DFT results

TiFe (Pm-3m, #221) by r2SCAN+rVV10 → bulk modulus 211 GPa
rock-salt SnTe (Fm-3m) by PBE+D3 → bulk modulus 46 GPa; vs experimental value: bulk modulus 45.7 GPa (cubic, single crystal, 80 K, from single-crystal elastic constants)
monoclinic Cu2GeS3 by LAK → bulk modulus 74 GPa
AlTi4N3 (P63/mmc) by r2SCAN+rVV10 → bulk modulus 216 GPa; vs experimental value: bulk modulus 185 GPa (sound velocities)
zircon-type TbPO4 by revPBE → bulk modulus 121 GPa
γ-TiAl (P4/mmm, #123) by vdW-DF2 → bulk modulus 106 GPa; vs experimental value: TiAl (γ, P4/mmm): bulk modulus 111 GPa
KF (Fm-3m, #225) by MS2 → bulk modulus 34 GPa; vs experimental value: bulk modulus 29.3 GPa (NaCl type, mean cation polyhedral modulus, equals crystal's by symmetry)
Ca2CuO3 (Immm, #71) by RPBE, Reuss's bound, as under hydrostatic pressure → bulk modulus 96 GPa